First-principles data

Within DFT-r2SCAN, a (114)-oriented Ni8Al2Si surface (I4/mmm) (without spin polarization) is found to have a work function Φ of 4.83 eV. Within HSE06 with spin-orbit coupling, lithium niobite (LiNbO2) is found to have a calculated band-gap energy of 2.34 eV. Rb2MgH4 (Pnma) was studied in DFT-r2SCAN, where its bulk modulus B equals 14 GPa. a (01-11)-oriented GeSi3O surface (P3) was studied in DFT-r2SCAN, where its specific surface energy equals 1.29 J/m². Within DFT-r2SCAN, GaAl12 (P-1) is found to have a modulus of elasticity in shear of 36 GPa and a tensile modulus of 96 GPa. Cu2Al2TeSe3 (Fmm2) was studied in HSE06+D3, where its calculated smallest direct band-gap energy Eg,dir equals 1.83 eV, its calculated fundamental gap including spin–orbit effects equals 1.78 eV, its ρ equals 5.10 g cm⁻³ and its ΔE vs. competing phases equals 29 meV/atom. Within r2SCAN+rVV10, KCa2YTe4 (Cmmm) is found to have a ρ of 4.46 g cm⁻³, a ΔE vs. competing phases of 17 meV/atom and a cohesive energy of the solid of 4.23 eV/atom. D019 yttrium trialuminide was studied in r2SCAN with the RPA's correction, where its mean formation energy of a set of vacancies (RPA-corrected) equals 1.56 eV. LiBeNbO3 (P3m1) was studied in DFT-r2SCAN, where its calculated band-gap energy equals 2.30 eV. Within DFT-r2SCAN, CrV3O9 (C2/c) is found to have a ρ of 2.98 g cm⁻³, a ΔE vs. competing phases of 15 meV/atom and a cohesive energy of the solid of 5.80 eV/atom. Within DFT-r2SCAN, a (100)-oriented RuSi2 surface (C2/m) is found to have a specific surface energy of 1.82 J/m². ZnBeO2 (P41212) was studied in DFT-r2SCAN, where its calculated smallest direct band-gap energy Eg,dir equals 3.37 eV. Within DFT-r2SCAN, interstitial O (O(i)) in A15 Ti3Sb is found to have an interstitial oxygen binding energy of 4.41 eV, an effective volume of one added oxygen atom of 7.8 Å³ and a change in total cell magnetisation on addition of one oxygen atom of -3.04 μ_B. praseodymium cuprate (Cmce) was studied in DFT-r2SCAN, where its ρ equals 7.30 g cm⁻³ and its ΔE vs. competing phases equals 28 meV/atom. Within DFT-r2SCAN, Mg5InTe6 (R-3m) is found to have a total magnetic moment per atom of 0.00 Bohr magnetons per atom. The (111) surface of Ca2MgCdS4 (P2/m) was studied in r2SCAN+rVV10, where its valence band maximum below the vacuum level equals 5.29 eV.